Calculated properties

Compound  Space group  System  Functional  Result
La3RuBi  Pnma  -  r²SCAN+rVV10  density 7.82 g/cm³
Mg3FeO4  C2/m  -  r²SCAN+U  hole mass (along b) 10 m_e; hole mass (along a) 22 m_e
Rb2K2RuO4  C2/m  -  r2SCAN  electrons per atom (filled shells, Rb 4p) 5.9; band centre from the valence band top (filled shells, Rb 4p) -11.18 eV; electrons per atom (filled shells, K 3p) 5.9; band centre from the valence band top (filled shells, K 3p) -13.62 eV; electrons per atom (filled shells, Ru 4d) 6.0; band centre from the valence band top (filled shells, Ru 4d) -3.17 eV
LaNb2O6  C2/m  -  r2SCAN  daylight through a 10 nm film 82 %; width of hyperbolic range 1.20 eV; mean interband ε2 from 800 to 2500 nm 1.9
Rb3Cd2Cl4F3  Imm2  -  r²SCAN+rVV10  mean Bader charge (Rb) 0.87 e; mean Bader charge (Cd) 1.37 e; mean Bader charge (Cl) -0.74 e; mean Bader charge (F) -0.80 e
Na2LiBe2F7  P-42_1m  -  r²SCAN shifted to the HSE06 gap  onset of direct absorption at 1 per μm 9.77 eV; calculated onset above band gap 0.32 eV; onset of direct absorption at 10 per μm 10.22 eV; direct absorption at 589 nm 0.00 per μm; efficiency of an ideal solar cell 0.5 μm thick by direct absorption 0.0 %
CuMnPa2O8  P1  -  r2SCAN  energy above hull 74 meV/atom; cohesive energy 6.35 eV/atom; density 8.42 g/cm³; formation energy with spin-orbit coupling -2.818 eV/atom
Ti3C2S  P6_3/mmc  -  r2SCAN  interband ε2 (0.5 eV) 66; interband ε2 (0.75 eV) 49; interband ε2 (1 eV) 31; interband ε2 (1.25 eV) 28; interband ε2 (1.5 eV) 22; interband ε2 (2 eV) 14
Pd3Te2Se2  C2/m  -  r2SCAN  plasma frequency 3.33 eV; rms Fermi velocity 4.61 ×10⁵ m/s; resistivity times mean free path 22.3 ×10⁻¹⁶ Ω m²; lowest plasma frequency 2.67 eV; highest plasma frequency 3.82 eV; resistivity times mean free path along best axis 18.2 ×10⁻¹⁶ Ω m²
Fe5Co3  R-3m  -  r2SCAN  absorption of a small sphere in water (400 to 700 nm) 14 μm²/μm³; absorption of a small sphere in water (700 to 1350 nm) 5.6 μm²/μm³
Zr5Zn3  P4/mmm  -  r2SCAN  nearest neighbours (Zr–Zn) 2.88 Å
Fr2HgF4  I4/mmm  -  r2SCAN  bulk over shear modulus 3.04; longitudinal sound speed 2.50 km/s; transverse sound speed 1.20 km/s; mean sound speed 1.35 km/s; Debye temperature 140 K; minimum lattice thermal conductivity 0.33 W/(m K)
BaSr5O6  C2/m  -  r2SCAN  field gradient Vzz (Ba) 1.41 ×10²¹ V/m²; field gradient's asymmetry (Ba) 0.46; quadrupole coupling size (Ba) 8.03 MHz; highest NQR line (Ba) 4.16 MHz
IrAs3O9  P-1  193Ir Mössbauer spectrum  r2SCAN  mean isomer shift against Ir metal -2.43 mm/s
Ag4CuCl5  R3m  -  r²SCAN+rVV10 shifted to the HSE06 gap  refractive index at 589 nm (across c) 1.98; refractive index at 589 nm (along c) 2.41
LaCu2  P6/mmm  -  r2SCAN  wavelength (dip in reflectance) 490 nm; reflectance (dip in reflectance) 39 %